Calculated properties

Mn10Si3Sb3 [P-62m] by r2SCAN -> minimum swap energy ΔE_swap over pairs of unlike atoms -0.63 eV
Y₆MoO₁₂ [R3̄, rhombohedral] by r2SCAN -> minimum swap energy ΔE_swap over pairs of unlike atoms 1.56 eV
Cu₂Al₂Se₃S [C2, monoclinic] by r2SCAN -> minimum swap energy ΔE_swap over pairs of unlike atoms 1.25 eV
RbBiCdTe₃ [Cmcm, orthorhombic] by r²SCAN+rVV10 -> minimum swap energy ΔE_swap over pairs of unlike atoms 1.17 eV
Y₂AgAl₃ [Cm, monoclinic] by r2SCAN -> minimum swap energy ΔE_swap over pairs of unlike atoms 0.02 eV
Fe₃Co₃Ga₂ [Pmmm, orthorhombic] by r2SCAN -> minimum swap energy ΔE_swap over pairs of unlike atoms -0.15 eV
ZnMn₂Se₄ [Fd3̄m, cubic] by r2SCAN -> minimum swap energy ΔE_swap over pairs of unlike atoms 0.66 eV
Y₃Ru [Pnma, orthorhombic] by r2SCAN (remark: another defect is cheaper) -> minimum swap energy ΔE_swap over pairs of unlike atoms 4.28 eV
Ag₂MgGeSe₄ [I4̄, tetragonal] by r²SCAN+rVV10 -> minimum swap energy ΔE_swap over pairs of unlike atoms 0.27 eV
VFe₆Ge [P4/mmm, tetragonal], elements: metals by r2SCAN -> minimum swap energy ΔE_swap over pairs of unlike atoms 0.65 eV
PrFeCo₄ [P6̄m2, hexagonal] by r2SCAN -> minimum swap energy ΔE_swap over pairs of unlike atoms -0.07 eV
Fe₅Ga₂Si [P4/mmm, tetragonal], elements: metals by r2SCAN -> minimum swap energy ΔE_swap over pairs of unlike atoms -0.02 eV